LAK on r2SCAN geometries gives an In atom (bonded to 5 O; 3.25 Å from the defect) at interstitial H (charge -1; as H on metal; nearest metals Ga at 1.7 Å, In at 1.9 Å, Ga at 3.1 Å, Ga at 3.2 Å and In at 3.2 Å) in amorphous InGaO_x (In/Ga = 1/2) (remark: such values missed their lab check, which had only other elements; a learned potential made the glass; usually not the lowest form at this charge; includes a lasting rearrangement of the glass) a ¹¹⁵In NQCC (C_Q) of -141 MHz. transition-state theory on rev-vdW-DF2 gives a single Ga adatom on bare cubic TaN(100), distorted (remark: the same calculation in r2SCAN+rVV10 missed its lab check on barriers; a soft, vacancy-free slab, unlike the real crystal) an adatom hop rate per path along the second-easiest diffusion direction at 25 °C of 350000 s⁻¹, an adatom hop rate per path along the second-easiest diffusion direction at 100 °C of 7.7e+06 s⁻¹, an adatom hop rate per path along the second-easiest diffusion direction at 250 °C of 2.6e+08 s⁻¹ and an adatom hop rate per path along the second-easiest diffusion direction at 400 °C of 1.9e+09 s⁻¹. DD-PBE0 on HSE06 geometries gives Hf substituting for Si complexed with an O self-interstitial (Hf_Si–O_i) in α-quartz silicon dioxide (space group P3221, No. 154) (charge +2, spin 1, about C1 symmetry, nucleus: O with 2 Si at 1.61 to 1.62 Å, 2.57 Å from the atom with the most spin) an isotropic ¹⁷O hyperfine constant A_iso of -2.02 MHz, a ¹⁷O dipolar hyperfine coupling T (A∥ = a_iso + 2T) of -1.28 MHz, an electric quadrupole interaction constant eQV_zz/h of O-17 of -5.44 MHz and a local spin population from Voronoi analysis of 0.009 electrons. HSE06 on r2SCAN+rVV10 geometries gives a (110) CaTiO3/CaHfO3 perovskite SL (periodic 1/1 stack of cation planes, vanishing stress tensor, sp. gr. P21/c) (remark: not checked against measurements) a calculated band gap of 5.05 eV. r2SCAN+rVV10 gives a shorted capacitor of wurtzite Al0.67Sc0.33N (0001) between Pt(111) electrodes (8 cation planes thick, ordered alloy with zigzag chains of the rarer cation, fcc Pt strained to fit the film, abrupt single-domain model, with 1 N removed and 1 O added for each outermost cation at its top interface, polarized toward the top interface) (remark: not checked against measurements) an εzz at the film center (relative to bulk at the same in-plane lattice) of -1.3 % and a bulk-averaged out-of-plane polar cation–anion offset Δz_bulk of 0.50 Å. r2SCAN on HSE06 geometries predicts that Li substituting for Al complexed with O substituting for N (Li_Al–O_N) in w-aluminum nitride (charge +1, spin 1, about Cs symmetry, nucleus: N with 3 Al at 1.86 Å and 1 Li at 1.98 Å, 3.28 Å from the atom with the most spin) has a ¹⁴N NQCC of 0.96 MHz and a local spin population from Voronoi analysis of 0.180 electrons. PBE0-D3(BJ)/SMD//B3LYP-D4 gives the aqueous Sn(OH)-OSnOH + HCl reaction (Sn–O cleavage, SnO cluster model) (with 3 extra waters treated explicitly, 1 mol L⁻¹ preassembled etchant, metal first coordinates the incoming group) (remark: this method missed its lab check; no saddle was found, so a constrained structure stands in for it; includes the metal's uptake of water; the metal may hold too few waters; forms with a further bridge, which can be much lower, were left out) a Gibbs energy of the Sn–O cleavage transition state (TS2) at 25 °C measured from the reactants at infinite separation of -101.3 kJ/mol. LC-ωPBE-D3(BJ)/SMD//B3LYP-D4 with no outer waters gives the aqueous conversion of [VO(C5H7O2)(H2O)3]⁺ (distorted octahedral, doublet, ligand bound by 2 carbonyl O) to [VO(C5H7O2)(H2O)2]⁺ (square pyramidal, doublet, ligand bound by 2 carbonyl O) (balanced by liquid water; ligand, in any protonation state: acetylacetonate) (remark: not checked against measurements) a standard Gibbs free energy change at 25 °C of 1.4 kJ/mol. hybrid DFT (HSE06) predicts that interstitial As (As_i) in tetragonal hafnium orthosilicate (space group I41/amd, No. 141) (μi = μi(pure element) for every species) (remark: a lower state may be missing; not checked against measurements) has a formation energy with the Fermi level at midgap of 8.33 eV, a favored charge state for the Fermi level at the gap center of 3 e, a formation energy (charge +3, Fermi level at VBM) of -2.54 eV, a formation energy (charge +1, Fermi level at VBM) of 4.82 eV, a formation energy (charge -1, Fermi level at VBM) of 13.12 eV and a formation energy (charge -3, Fermi level at VBM) of 23.33 eV. DFT (r2SCAN) gives Te substituting for O (Te_O) in c-indium(III) oxide (total magnetization (μB): 1 for q = +3, 0 for q = +2, metastable minimum for q = +3) (remark: it has rearranged away from the named sites; one charge is never the lowest (negative U); from an extrapolated curve; such values missed their lab check) a relaxation energy in charge state +3, from the equilibrium geometry of charge state +2 of 0.76 eV and a Huang–Rhys factor for lattice relaxation after the charge-state change +2 → +3, evaluated in charge state +3 of 43. rev-vdW-DF2 gives the reaction Co(acac)3* → Co(CH3C(O)CHC(CH2)O)(acac)2* + H* on Co/Si-terminated CoSi(100) precovered with 1.9 N(CH3)2 per nm² (1.56 nm² cell, acac: acetylacetonate) (remark: this method missed its lab check on clean surfaces' barriers) a forward barrier Ea,fwd, referenced to the adsorbed reactant of 0.51 eV and a transition-state destabilisation relative to the clean surface, both energies referenced to the gas (positive = less stable) of 0.84 eV. DFT (r2SCAN) predicts that interstitial H near the interface of Si3N4 with GaN of either polarity (2.5 Å into the GaN from interface 2, the N face, (000-1), of GaN against Si3N4, bonded to 1 N at charge +1, bonded to 2 Ga at charge -1, Fermi level at the VBM of GaN, against H2 molecules) (remark: one site in one model; not checked against measurements) has an E_f (q = +1) of -1.04 eV and an E_f (q = -1) of 3.86 eV.